Calculated properties

formula & system & functional & remark & mean O 1s binding energy shift in the initial-state approximation, relative to the same atoms without the defect [eV] \\
\hline
low-density a-InGaZnO$_{4}$ model with ρ = 5.24 g·cm⁻³ & 17 O atoms (those within 4 Å of the defect) at an O vacancy holding two H (charge 0; as two H on metals; the missing O was bonded to 2 In and 2 Zn; nearest metals In at 1.9 Å, In at 2.2 Å, Zn at 2.3 Å, Zn at 2.3 Å and Ga at 3.4 Å) & r2SCAN & not checked against measurements; a learned potential made the glass & 0.04 \\